First-principles data

PBEsol run on Pb₄Cd₂Se₃S₃ (C2) (remark: doubtful: it relaxed to a cell whose proportions differ from the given one's by over 8%) finished: average electronic part of the relative permittivity = 16.46, direction-averaged n(0) = 4.057
r2SCAN run on MgGa₂SeSTe₂ (P1) finished: average electronic part of the relative permittivity = 6.519, direction-averaged n(0) = 2.553
PBEsol run on CsScS₂ (R3m) finished: average electronic part of the relative permittivity = 6.118, direction-averaged n(0) = 2.474, linear birefringence (e-ray index minus o-ray index) = -0.209
AM05 run on Cs2MgH4 (I4/mmm) finished: average electronic part of the relative permittivity = 3.727, direction-averaged n(0) = 1.930, linear birefringence (e-ray index minus o-ray index) = -0.074
PBEsol run on Ba4Tl3InSb4 (Cm) (remark: doubtful) finished: average electronic part of the relative permittivity = 14.99, direction-averaged n(0) = 3.872
r2SCAN+D3(BJ) run on MgCd₂Be₂Te₅ (I4̄m2), +2.25% [001]/[110] shear strain finished: average electronic part of the relative permittivity = 6.726, direction-averaged n(0) = 2.594
r2SCAN run on Cs₃H₂F (Fmmm) finished: average electronic part of the relative permittivity = 2.702, direction-averaged n(0) = 1.644
r2SCAN run on Cs₆B₂S₅O (Pm) finished: average electronic part of the relative permittivity = 2.306, direction-averaged n(0) = 1.518